First-principles data

[SevenNet-0 (machine-learned potential)] BiTeO in I4/mmm, No. 139 (remark: doubtful: it relaxed to a cell whose proportions differ from the given one's by over 8%): minimum optical phonon frequency ω_min at the Γ point (imaginary modes negative) = 47.05 cm-1
[SCAN] YScAl₂N₄ in P2/m, No. 10: theoretical electronic band gap = 1.03 eV
[PBEsol] Mg₃BN₃ in P4/mmm, No. 123: elastic constant C33 = 268.5 GPa, elastic constant C44 = 23.36 GPa, ν_VRH = 0.306, longitudinal wave speed c_L in a polycrystal = 8.256 km s⁻¹, transverse elastic wave velocity in the polycrystal = 4.363 km s⁻¹, Debye temperature derived from elastic moduli = 659.7 K
[PBEsol] MgAgZn₂ in P4/mmm, No. 123: incompressibility = 79 GPa
[PET-OMat-S (machine-learned potential)] ZrNi₂Cu₃ in P6/mmm, No. 191: E_f = -0.18 eV per atom
[PBEsol] ordered Hg₀.₂Zn₀.₈Se₀.₂Te₀.₈ in Cm, No. 8, +1.5% biaxial strain in the (001) plane, other dimensions held: energy relative to the unstrained structure = 4.206 meV/atom, average in-plane stress (tensile positive) = 1.560 GPa
[HSE06] RbBeP in P6̄m2, No. 187: E_f = -0.43 eV per atom
[PET-OMat-S (machine-learned potential)] AuAsTe₄ in C2/m, No. 12, at 6 GPa (remark: without LO-TO splitting): highest optical phonon frequency at Γ = 148 cm-1
[LDA] ordered In₀.₇₅Ga₀.₂₅Bi in P4̄3m, No. 215: volume per atom = 35.5 Å³ per atom
[HISS] NbPd₃ in Fmmm, No. 69: mean density of states in a window of roughly ±0.4 eV centred on E_F = 0.327 states/eV per atom
[PET-OMat-S (machine-learned potential)] In2Al2NSb3 in Pmm2: minimum optical phonon frequency ω_min at the Γ point (imaginary modes negative) = 25.57 cm-1
[revTPSS] ordered Zr₀.₅Ti₁.₅Mo₃Cr in R3m, No. 160, on the lattice of Hf3ZrMo6Cr2: theoretical electronic band gap = 0.00 eV